DFT results

[optB88-vdW//r2SCAN+rVV10] amorphous SiO2 with 4.1 OH per nm², reaction O-H* + Si3H8 → O-SiH2(SiH3)* + SiH4, 1.45 nm² cell (remark: r2SCAN+rVV10 missed its lab check on barriers; one patch of a glass that a learned potential made; the slab has a lower form): activation barrier (from the adsorbed state) = 1.92 eV, transition-state energy (relative to the separated reactants) = 1.02 eV
[RPBE//r2SCAN+rVV10] H-terminated Si(111) with one H per top-layer Si atom, etch step (*Si)SiBr3 + Br2(g) → *SiBr + SiBr4(g) (Br2 breaking the last Si-Si back bond), lateral cell area of 1.15 nm² (remark: r2SCAN+rVV10 missed its lab check on barriers; a lower path may exist): activation barrier (from the adsorbed state) = 1.25 eV, transition-state energy (relative to the separated reactants) = 1.55 eV, reverse barrier (from the adsorbed products) = 4.02 eV, overall barrier (largest rise from any state to a later one, desorption included) = 1.55 eV